Computed values

Task: estimate the r2SCAN shifted to the HSE06 gap result for Cs2LiRhH6 (P-3m1, No. 164).
Answer: RI at 589 nm (polarization ⊥ c) 1.83 and c-axis refractive index at 589 nm 1.86

Task: estimate the r2SCAN+rVV10 shifted to the HSE06 gap result for CoC34O4 (R-3m, No. 166).
Answer: RI at 589 nm (polarization ⊥ c) 2.72 and c-axis refractive index at 589 nm 2.77

Task: estimate the r2SCAN shifted to the HSE06 gap result for BaEu(OH)2Cl2 (P3m1, No. 156).
Answer: RI at 589 nm (polarization ⊥ c) 1.72 and c-axis refractive index at 589 nm 1.71

Q: What does r2SCAN+U shifted to the HSE06 gap give for InCrMo2O8 (P-3m1)?
A: The RI at 589 nm (polarization ⊥ c) is 2.19 and the c-axis refractive index at 589 nm is 2.14.